Computed values

formula, symmetry, system, functional, remark, result
monoclinic Ca2LaYGa4Si2Ge2, "C2/m, #12", -, r2SCAN+SOC, -, calculated energy band gap 0.00 eV
Sn4S3Se4Te, R3m, "neutral Te-on-Sn antisite (next to 3 S and 3 Se), 24-atom cell, from the pure elements", PBEsol+D3(BJ), doubtful: it includes the strain energy of another functional's geometry, energy of formation 1.29 eV